Calculated properties

Q: What does DFT (PBEsol) give for rutile TiO2 with 1 Er_Ti and 1 H_i per 8-f.u. cell (lowest arrangement found, stress-free, space group P1, the ideal rutile cell's axes a ≤ b) (remark: the same calculation in PBEsol on the r2SCAN+rVV10 structure missed its lab check)?
A: The clamped-ion permittivity ε_∞,a is 6.19, the clamped-ion permittivity along the b axis is 6.25 and the cc component of the high-frequency dielectric tensor ε_∞ is 7.06.

Q: What does r2SCAN+rVV10//rev-vdW-DF2 give for the surface dissociation step NH2* + * → NH* + H* on Co/Si-terminated CoSi(100) (remark: the same calculation in rev-vdW-DF2 missed its lab check; the energy of spin polarization is rev-vdW-DF2's; the slab's lower magnetic state isn't used)?
A: The reaction barrier measured from the adsorbed reactant is 1.61 eV.

Task: estimate the rev-vdW-DF2 result for *C2H5 + *O → *CH3CH + *OH on Mo(110) (remark: not checked against measurements).
Answer: reaction energy for separately adsorbed reactants and products 0.77 eV

Task: estimate the HSE06 on r2SCAN geometries result for the (111) ISF in gallium(III) arsenide (GaAs) (F-43m) (under 2% tensile biaxial strain in the plane).
Answer: change in electron potential energy across the fault in the direction of the cation face 0.014 eV

Task: estimate the r2SCAN meta-GGA result for substitutional N on the O site in amorphous In-Zn-O (In:Zn = 1:1) (at an O site originally bonded to In at 2.08 Å, In at 2.12 Å, In at 2.15 Å, Fermi level at the conduction band minimum, against ½N2 and ½O2) (remark: a learned potential made the glass; not checked against measurements, and a related check on crystals missed; one site in one model; may include the glass's own relaxation; includes a lasting rearrangement of the glass; the holes would rather be in the valence band).
Answer: defect formation energy E^f[X^q] for q = +1 5.60 eV

Q: What does rev-vdW-DF2 give for scission of SiHI2* into SiI2* and H* on the (011) face of IrSi terminated by Si (axes b < a < c) (remark: this method missed its lab check)?
A: The reaction barrier measured from the adsorbed reactant is 0.46 eV.

Q: What does rev-vdW-DF2//r2SCAN+rVV10 give for the reaction Ga* + F* + Hacac(g) → Ga(acac)* + HF(g) at a top Ga atom (originally bonded to 6 F) on GaF3 (01-12) facet at its site of sixfold coordination (2.01 nm² cell) (remark: not checked against measurements)?
A: The ΔE_uptake of the ligand is -1.01 eV.

Q: What does HSE06 on r2SCAN+rVV10 geometries give for layered hexagonal (held flat) GaN (clamped to the wurtzite phase's (0001) plane at -2% biaxial strain) (remark: not checked against measurements)?
A: The highest occupied level with respect to that of the wurtzite film, using the anions for alignment is -0.20 eV and the lowest unoccupied level with respect to that of the wurtzite film, using the anions for alignment is 0.22 eV.

Task: estimate the HSE06 on r2SCAN+rVV10 geometries result for wurtzite Al0.75Sc0.25N with 2.08% Ca and 2.08% Zr on the cation sublattice (stress-free, one quasi-random Al34Sc12ZrCaN48 cell, uniform polarization reversal through the layered hexagonal structure).
Answer: calculated VBM–CBM gap (at the transition state) 3.12 eV

Q: What does ωB97M-V//ωB97X-D3(BJ) give for the gas-phase dissociative ionization e⁻ + GeMe3(NMe2) → GeMe2(NMe2)⁺ + CH3 + 2 e⁻ (remark: not checked against measurements)?
A: The minimum energy thermochemically required for the reaction at 0 K is 8.98 eV.

Q: What does RPBE//r2SCAN+rVV10 give for Si0.5Ge0.5(100), with OH on each dimer's Si and H on its Ge, on alternate sides of the row, after replacing 3.3 OH per nm² by F (1.23 nm² cell) (remark: one random arrangement of the alloy; r2SCAN+rVV10 missed its lab check on level shifts)?
A: The shift of the vacuum level from the unmodified surface, relative to the potential deep in the slab is 0.99 eV.

Q: What does ωB97M-V//r2SCAN+rVV10 give for the reaction La(OCH3)* + F* + Si(CH3)3(OCH3)(g) → La(OCH3)2* + SiF(CH3)3(g) at a top La atom (originally bonded to 9 F) on LaF3(0001) (1.33 nm² cell) (remark: not checked against measurements)?
A: The ΔE_uptake of the ligand is 0.00 eV.

Q: What does r2SCAN+rVV10 give for Ba-substituted polar orthorhombic HfO2 with Ba on 3.12% of cation sites and 1.56% of the O sites vacant to compensate it ((001) film at -3% biaxial strain, one quasi-random Hf31BaO63 cell, uniform polarization reversal through the tetragonal structure) (remark: this method missed its lab check; real films switch at far lower fields)?
A: The E_c,int from the path's maximum slope, forward direction is 20.0 MV/cm and the intrinsic coercive field for backward switching, from the steepest slope of the energy path is 10.9 MV/cm.

Task: estimate the rev-vdW-DF2 result for the H-transfer step from adsorbed CH3C(C)CH to the Rh(111) surface, CH3C(C)CH* → CH3C(C)C* + H* (remark: this method missed its lab check).
Answer: reaction barrier measured from the adsorbed reactant 0.72 eV

Q: What does DFT (PBEsol) give for O atoms randomly occupying interstitial sites in nickel monosilicide (NiSi) (Pnma) (12.0 per 100 lattice sites) (remark: a cell changed shape, which a film might not allow; not fully relaxed)?
A: The typical O–O nearest-neighbor distance is 3.03 Å, the typical shortest O–Ni distance for each O atom is 2.02 Å, the typical shortest O–Si distance for each O atom is 1.70 Å, the typical Ni–Ni nearest-neighbor distance is 2.52 Å, the typical shortest Ni–Si distance for each Ni atom is 2.24 Å and the typical Si–Si nearest-neighbor distance is 2.67 Å.

Task: estimate the HSE06 hybrid DFT result for a vanadium dopant on a Zr site in tetragonal zirconium oxide.
Answer: minimum V–O interatomic distance in charge state -2 2.10 Å, distance of the V atom from the lattice site, charge -2 0.30 Å, minimum V–O interatomic distance in charge state -3 2.03 Å and distance of the V atom from the lattice site, charge -3 0.29 Å

Task: estimate the r2SCAN meta-GGA result for an O atom (bonded to 3 In and 1 Zn; 2.73 Å from the defect) at an O vacancy holding one H (charge +1; as H on metal; the missing O was bonded to 3 In; nearest metals In at 2.0 Å, In at 2.1 Å, In at 2.3 Å, Zn at 3.1 Å and In at 3.1 Å) in InGaZnO4 with an amorphous structure (remark: not checked against measurements; a learned potential made the glass; without the cell's charged background, about 0.2 eV higher per unit of positive charge; with the core hole its sign may differ).
Answer: initial-state ΔBE(O 1s) vs. the O mean in the defect-free film 0.16 eV and initial-state oxygen 1s core-electron binding energy minus that of the same atom without the defect 0.05 eV

Q: What does ωB97M-V/SMD//B3LYP-D4 give for the first intermediate in the aqueous cleavage of the Si-O bond of SiF3-OSiF3 (a cluster model of SiO2) by F⁻ (3 further explicit waters, etchant at 1 mol/L, associative path; at this point: adduct)?
A: The Wiberg bond index of the Si–O bond to the leaving group is 0.63, the IAO charge on the central Si atom is 2.07 e and the IAO charge q(O) of the leaving atom is -1.02 e.

Q: What does rev-vdW-DF2//r2SCAN+rVV10 give for the etch step (*CH2)2(*O)SiF + HF(g) → (*CH2)2SiF2 + *OH (HF breaking the Si-O back bond; CH2 in place of two of the site's O neighbours) on α-cristobalite SiO2(101) surface with 4.9 single silanols/nm² (1.63 nm² cell) (remark: r2SCAN+rVV10 missed its lab check on barriers)?
A: The reaction barrier measured from the adsorbed initial state is 1.73 eV, the transition-state energy relative to the separated reactants is 1.09 eV and the activation energy of the reverse reaction is 1.22 eV.

Task: estimate the DD-PBE0 on r2SCAN geometries result for an extra Bi atom in organosilicate glass (SiCOH) with one methyl group to each Si (charge +2, Fermi level at mid-gap, mean over cells' lowest sites) (remark: not checked against measurements; the glass is a bond-switching model).
Answer: E_sol (ref. free Bi atom) 2.85 eV

Q: What does RPBE//r2SCAN+rVV10 give for the ligand transfer F* + AlH(CH3)2 → H* + AlF(CH3)2, which hands H to a top Hf atom (originally bonded to 5 F and 3 O) on F-covered monoclinic HfO2(-111), 18.3 F atoms/nm² (1.31 nm² cell) (remark: not checked against measurements; the starting site has a lower form; the surface is metastable, as it has a lower form)?
A: The E_ads before reaction (negative = bound) is -0.56 eV.

Task: estimate the RPBE + a wind-force scattering model result for the migration of a lattice Ru atom into a neighboring V_Ru site in Ru2Si (Pnma) (2.75 Å jump with fractional vector -0.35, 0, 0.28, from the 4c Ru site whose nearest neighbor is Si at 2.45 Å to the 4c Ru site whose nearest neighbor is Si at 2.44 Å) (remark: the same calculation in r2SCAN missed its lab check; may depend on the cell's size; its sign is often wrong in transition metals).
Answer: electron-wind parameter K = ρZ_wind for I ∥ jump vector, counted negative when the wind drives the atom along the electron flow -54 μΩ cm

Q: What does rev-vdW-DF2//r2SCAN+rVV10 give for the ligand transfer F* + BCl3 → Cl* + BFCl2, which hands Cl to a top Zr atom (originally bonded to 6 F) on β-ZrF4(-111) (1.80 nm² cell) (remark: r2SCAN+rVV10 missed its lab check on barriers)?
A: The reaction barrier with respect to the adsorbed reactant is 0.47 eV, the transition-state energy relative to the separated reactants is 0.08 eV, the activation energy of the reverse reaction, measured from the adsorbed products is 0.67 eV and the max_(i<j) (E_j − E_i) along the reaction path, including desorption is 0.47 eV.

Q: What does ωB97M-V//r2SCAN+rVV10 give for the etch reaction YF3(s) + 2 Hacac(g) → YF(acac)2(g) + 2 HF(g) of YF3 bulk phase (Pnma) (remark: only r2SCAN+rVV10 has a lab check's verdict)?
A: The overall reaction energy, normalized per atom removed is 3.46 eV.